First-principles data

## FeAlN2O8 (C2)
PBE results
remark: doubtful
mean electron effective mass: 4.84 m_e